First-principles data

Q: What does DFT (PBEsol) give for LuNi3Si2 (space group P6/mmm) (+1.5% biaxial strain in the (0001) plane)?
A: The electronic density of states near the Fermi level (within about 0.2 eV) is 0.642 states/eV per atom, the total energy per atom referenced to zero strain is 5.033 meV/atom and the mean biaxial stress (tension positive) is 4.217 GPa.

Task: estimate the r2SCAN meta-GGA result for La4Au3Pb (space group Pmm2).
Answer: bulk elastic modulus 63 GPa

Q: What does SOGGA give for MoIrCo6 (space group P4/mmm)?
A: The formation energy per atom is 0.03 eV/atom.

Q: What does MGGAC give for Zr2WTiTe8 (space group C2/m) (-1.5% biaxial strain in the (100) plane)?
A: The electronic density of states near the Fermi level (within about 0.4 eV) is 0.498 states/eV per atom.

Q: What does r²SCAN+SOC give for Pd2Pt6Ga (space group Imm2) (remark: doubtful: it includes the strain energy of another functional's geometry)?
A: The formation energy per atom is -0.22 eV/atom.

Q: What does GAM give for Y6Fe4AgAu (space group I4/mmm) (remark: doubtful)?
A: The formation energy per atom is 0.08 eV/atom.

Q: What does r2SCAN meta-GGA give for NbMoCo4 (space group F-43m) (on the lattice of MnNbCo4)?
A: The ⟨d_NN⟩ is 2.489 Å and the average nearest-neighbor distance at the 16-coordinate Mo site is 2.796 Å.

Q: What does DFT (PBEsol) give for Ni6Ga2In (space group C2/m)?
A: The formation energy per atom is -0.18 eV/atom.

Q: What does MACE-MPA-0 (machine-learned potential) give for Hf4CO (space group Pmmm)?
A: The formation energy per atom is -1.27 eV/atom.

Task: estimate the DFT (PBEsol) result for Cs2K4I5Br (space group Amm2) (+1.8% shear strain between [001] and [010]).
Answer: CBM effective mass 0.35 m_e

Q: What does r2SCAN meta-GGA give for NiPdIn2 (space group Pmm2) (-1% biaxial strain in the (001) plane)?
A: The maximum first-shell Ni–neighbour separation r_max is 3.194 Å and the out-of-plane strain normal to (001) is 1.029 %.

Q: What does r2SCAN meta-GGA give for Ru6Co6CuNi3 (space group Fmm2)?
A: The formation energy per atom is 0.14 eV/atom.

Q: What does DFT (PBEsol) give for La3CuPbS7 (space group P63)?
A: The CBM effective mass is 0.65 m_e.

Task: estimate the r²SCAN+SOC result for Ta3Zr2CN4 (space group P3m1).
Answer: electronic density of states near the Fermi level (within about 0.2 eV) 0.507 states/eV per atom

Task: estimate the r2SCAN meta-GGA result for MgHg2S3 (space group Cc).
Answer: average nearest-neighbor distance at the 4-coordinate Mg site 2.447 Å

Task: estimate the WC result for WMo2 (space group P-1) (at 5 GPa).
Answer: electronic density of states near the Fermi level (within about 0.2 eV) 0.572 states/eV per atom

Q: What does r2SCAN meta-GGA give for Mo5Mn3 (space group P4/mmm) (remark: doubtful)?
A: The volume is 14.9 A^3/atom.

Task: estimate the DFT (PBEsol) result for RaSrBiSbO6 (space group F-43m).
Answer: lowest zone-center optical phonon frequency (negative if imaginary) -153.6 cm^-1, direction-averaged optical dielectric constant 5.332, mean long-wavelength refractive index 2.309 and birefringence (n_e − n_o) 0.000

Task: estimate the r2SCAN meta-GGA result for Zr2NiBiP (space group P63/mmc).
Answer: electronic density of states near the Fermi level (within about 0.2 eV) 0.771 states/eV per atom

Task: estimate the WC result for Sc3CoIn (space group P63/mmc).
Answer: electronic density of states near the Fermi level (within about 0.2 eV) 0.980 states/eV per atom

Task: estimate the r2SCAN meta-GGA result for W2Co2NiRh (space group C2) (+0.8% biaxial strain in the (001) plane).
Answer: maximum first-shell Co–neighbour separation r_max 2.752 Å and out-of-plane strain normal to (001) -0.561 %

Q: What does HSE06 hybrid DFT give for Pd5Ni7 (space group Cmmm) (remark: doubtful: the cell isn't fully relaxed)?
A: The electronic density of states near the Fermi level (within about 0.4 eV) is 0.331 states/eV per atom, the spin polarisation in the vicinity of the Fermi level is -23.73 % and the largest on-site spin moment is 1.352 Bohr magnetons.

Task: estimate the SevenNet-l3i5 (machine-learned potential) result for CeCuO3 (space group R-3c).
Answer: lowest zone-center optical phonon frequency (negative if imaginary) -103.0 cm^-1

Q: What does MACE-MPA-0 (machine-learned potential) give for BaZnO2 (space group P3121) (+2% uniaxial strain along [0001])?
A: The total energy per atom referenced to zero strain is 1.631 meV/atom and the uniaxial normal stress (compression negative) is 1.475 GPa.